First-principles data

ZnNi4Sr2Sb3 [P-4m2]
functional: r²SCAN
DOS(EF): 0.53 per eV per atom

PbInRh3S2 [R-3m]
functional: r²SCAN
DOS(EF): 0.23 per eV per atom

Tl3Mn2VSe6 [C2/m]
functional: r²SCAN
DOS(EF): 0.37 per eV per atom

AuPd6Hf [P4/mmm]
functional: r²SCAN
DOS(EF): 0.57 per eV per atom

IrCaSb2 [P4/nmm]
functional: r²SCAN
DOS(EF): 0.38 per eV per atom

Zn2AuY6 [Immm]
functional: r²SCAN
DOS(EF): 0.86 per eV per atom

Sr3Ag4Sn4 [Immm]
functional: r²SCAN
DOS(EF): 0.54 per eV per atom

ScAuSb2 [Cm]
functional: r²SCAN
DOS(EF): 0.34 per eV per atom

Zn3Ga6Sn [Cmc21]
functional: r²SCAN
DOS(EF): 0.33 per eV per atom

Sn2Cu2Ce [P4/nmm]
functional: r²SCAN
DOS(EF): 0.46 per eV per atom

Bi2Gd2Cs2S [I4/mmm]
functional: r²SCAN+rVV10
DOS(EF): 0.24 per eV per atom

Pd3Li4Si [R32]
functional: r²SCAN
DOS(EF): 0.33 per eV per atom

RhHoSi [Pnma]
functional: r²SCAN
DOS(EF): 0.41 per eV per atom

PtIrB [Fdd2]
functional: r²SCAN
DOS(EF): 0.41 per eV per atom

CoPdSn4 [P4/mmm]
functional: r²SCAN
DOS(EF): 0.39 per eV per atom

NdCrOSe2 [C2/m]
functional: r²SCAN
DOS(EF): 0.064 per eV per atom

SnGaY4O [Cmcm]
functional: r²SCAN
DOS(EF): 0.63 per eV per atom

Zn4Ni4La3 [Immm]
functional: r²SCAN
DOS(EF): 0.57 per eV per atom

Al3RhSc2 [P63/mmc]
functional: r²SCAN
DOS(EF): 0.31 per eV per atom

Y3Rh4B4C3 [I4/mmm]
functional: r²SCAN
DOS(EF): 0.33 per eV per atom

FeCo [Amm2]
functional: r²SCAN
DOS(EF): 0.55 per eV per atom

quadruple perovskite Mn7BiO12 [Cm]
functional: r²SCAN+U
DOS(EF): 0.13 per eV per atom

PdLaSr [C2/m]
functional: r²SCAN
DOS(EF): 0.74 per eV per atom

Zn3Ag4Y2 [Fmmm]
functional: r²SCAN
DOS(EF): 0.50 per eV per atom